Computed values

Task: estimate the scalar-relativistic r²SCAN result for a two-atom system of uncharged B and Cr in free space (lowest electronic state found, spin-unrestricted).
Answer: net number of unpaired spins at a separation of 1.4 Å 3 and net number of unpaired spins at a separation of 1.6 Å 5